* non-crystalline In–Ga–Zn oxide with [In]:[Ga]:[Zn] = 1:1:2, Ga atom (with a share of the trapped electrons; neighbours O at 1.87, 1.93 and 2.00 Å; nearest metal In at 2.74 Å; 2.22 Å from the defect) at an O vacancy holding one H (charge -1; as H on metal; the missing O was bonded to 1 In, 1 Ga and 2 Zn; nearest metals In at 2.0 Å, Zn at 2.0 Å, Zn at 2.1 Å, Ga at 2.2 Å and Zn at 3.4 Å): r2SCAN ΔSCF (remark: not checked against measurements; a learned potential made the glass; metals trap two of the electrons, and in HSE06 such forms are almost never as stable as charge +1; without the cell's charged background, about 0.2 eV higher per unit of positive charge) Ga 2p XPS binding energy shift vs. the mean over Ga atoms in the defect-free film -0.15 eV
* bulk Sc2O3 crystal (space group Ia-3), etch reaction 1/2 Sc2O3(s) + 3 H(Me2amd)(g) → Sc(Me2amd)3(g) + 1.5 H2O(g) (Me2amd = N,N'-dimethylacetamidinate): HSE06-D3(BJ)//r2SCAN+rVV10 (remark: only r2SCAN+rVV10 has a lab check's verdict) ΔE_rxn per atom removed (overall reaction) 2.26 eV
* reaction CO* → C* + O* on Al/Co-terminated CoAl(110) precovered with 6.6 AlCl per nm², 0.91 nm² surface supercell: rev-vdW-DF2 (remark: not checked against measurements) ΔrE for separately adsorbed species 0.54 eV
* amorphous indium-zinc oxide (1:2 In:Zn), In atom (bonded to 6 O; 3.81 Å from the defect) at interstitial H (charge -1; as H on metal; nearest metals Zn at 1.6 Å, In at 1.8 Å, Zn at 2.4 Å, Zn at 2.9 Å and Zn at 3.1 Å): r2SCAN (remark: not checked against measurements; a learned potential made the glass; usually not the lowest form at this charge; without the cell's charged background, about 0.2 eV higher per unit of positive charge; with the core hole its sign may differ) ΔEB(In 1s, initial state) with respect to the pristine-film In average -0.30 eV, initial-state ΔBE(In 1s) vs. the same atom without the defect -0.07 eV
* parallel bilayer of GaSe-type AlSe on HfSe2 in AbC CaaC stacking, stacking order: bottom → top, anions: uppercase, in-plane lattices: strained to match: rev-vdW-DF2 (remark: not checked against measurements) ΔV (top vacuum − bottom vacuum) 128.3 mV
* reaction ZrCp2Cl2* → Zr(cyclo[CCHCHCHCH])CpCl2* + H* on Al-terminated D023-ZrAl3(110): RPBE//rev-vdW-DF2 (remark: this method puts whole depositions too far uphill) ΔrE for separately adsorbed species 0.44 eV
* single arsenic vacancy near the interface of fully strained Al0.25Ga0.75As on (001)-oriented GaAs, 7.8 Å deep in Al0.25Ga0.75As from interface 2, site coordinated by 1 Al and 3 Ga: HISS (remark: one site in one model; the same calculation in HSE06 missed its lab check) effective U for charge state +2 -0.21 eV, effective U for charge state +1 0.96 eV, effective U for charge state 0 -0.01 eV
* α-Al2O3, Ta interstitial (Ta(i)), charge +1, spin 1, about S6 symmetry, nucleus: O with 4 Al at 1.84 to 1.98 Å, 4.29 Å from the atom with the most spin, mean of 6 alike: r2SCAN on HSE06 geometries local spin population from Voronoi analysis 0.002 electrons